PBEsol ΔSCF on r²SCAN+rVV10 geometries gives a surface Co atom (bonded to 9 Co, and to S of the adsorbate; 0.1 Å above the adsorbate-free surface's top heavy atom; one of 3 alike) beside reacted COS (split into CO (on Co) and S (on Co)) on adsorbate-free Co(0001) (θ = 1.19 nm⁻²) (remark: its lab check passed, but had no case like this; other products may be lower; about the mean of a spin-split line) a ΔBE(Co 2p3/2) vs. the substrate peak of -0.10 eV.